Computed values

Q: What does CCSD(T)//ωB97X-D3(BJ) give for the gas-phase EI fragmentation pathway WO2(OH) + e⁻ → WO(OH) + O⁺ + 2e⁻ (remark: not checked against measurements; a large triples correction)?
A: The minimum energy thermochemically required for the reaction at 0 K is 20.71 eV.

Q: What does LAK on r2SCAN geometries give for an In atom (bonded to 5 O at 2.02 to 2.60 Å) in In2O3 in the amorphous state (defect-free, quenched sample 1) (remark: such values missed their lab check, which had only other elements; a learned potential made the glass; the sign means little, as η is near 1)?
A: The ¹¹⁵In quadrupole coupling C_Q (eQV_zz/h) is -313 MHz.

Q: What does PBEsol on HSE06 geometries give for Au replacing Ga in monoclinic GaInO4Zn (P2/m, No. 10) (Ga and Zn ordered in rows, charge +1, spin 1/2, about Cs symmetry, nucleus: O with 1 Ga at 1.85 Å, 1 Au at 1.99 Å and 1 Zn at 2.04 Å, 3.42 Å from the atom with the most spin, mean of 2 alike)?
A: The isotropic ¹⁷O HFCC is -2.36 MHz, the ¹⁷O axial hyperfine parameter b with A∥ = a + 2b is -9.68 MHz and the local spin population from Voronoi analysis is 0.057 electrons.

Task: estimate the r2SCAN+rVV10 result for the reaction Ge-H* + BCl3 → Ge-Cl* + BHCl2 on Ge(100)-(2×1):H with one H per dimer atom (1.28 nm² cell) (remark: this method missed its lab check on barriers).
Answer: Ea from the adsorbed state 0.46 eV and ΔETS (vs. separated reactants) 0.17 eV

Task: estimate the rev-vdW-DF2 result for the reaction HF* → F* + H* on Si-terminated PtSi(011) (axes b < a < c) (remark: this method missed its lab check).
Answer: ETS − EIS, with the adsorbed reactant as initial state 0.27 eV and ETS − E(gas-phase reactant) 0.04 eV

Task: estimate the PBEsol result for isolated Ir_ad on Cl:Si(100)-(2×1) (one Si–Cl bond per dimer atom) (including any reaction with the surface) (remark: the same calculation in r2SCAN+rVV10 missed its lab check; an atom lies within the surface; it reacts with the surface, and a lower structure may well be missing).
Answer: binding energy relative to the free atom (positive = bound) 7.02 eV

Task: estimate the one-shot HSE06 on r2SCAN+rVV10 orbitals and geometries result for an unsupported (100) nanosheet comprising 6 cationic layers of antipolar Pbca-HfO2 (indexed on a 10.0 × 5.2 × 5.0 Å cell, at -3% biaxial strain, bare) (remark: not checked against measurements; it may have no barrier to the lower form; only metastable).
Answer: surface energy (mean of both faces, relative to the equally strained crystal) 1.95 J m-2 and relative energy (unstrained monoclinic P21/c bulk taken as zero) 647.8 meV per cation

Q: What does LC-ωPBE-D3(BJ)/SMD//B3LYP-D4 with no outer waters give for the aqueous conversion of [Hf(C2O4)2(H2O)4] (square antiprismatic, singlet, ligand bound by 4 carboxyl O) to [Hf(C2O4)2(H2O)3] (capped trigonal prismatic, singlet, ligand bound by 4 carboxyl O) (balanced by liquid water; ligand, in any protonation state: oxalate) (remark: not checked against measurements)?
A: The standard Gibbs energy change at 25 °C is 2.1 kJ mol⁻¹.